DFT results

Within r2SCAN+rVV10 shifted to the HSE06 gap, Ca2AsCl (space group C2/c) is found to have a refractive index at long wavelengths of 2.36, an electronic permittivity of 5.58, a refractive index at 589 nm of 2.66, a birefringence at long wavelengths of 0.064, a birefringence at 589 nm of 0.212 and an onset of direct absorption at 1 per μm of 2.31 eV.

Cs6Ni5F16 (space group Cmce) was studied in r2SCAN+U shifted to the HSE06 gap, where its refractive index at long wavelengths equals 1.53, its electronic permittivity equals 2.35, its refractive index at 589 nm equals 1.54, its birefringence at long wavelengths equals 0.006, its birefringence at 589 nm equals 0.006 and its Abbe number equals 76.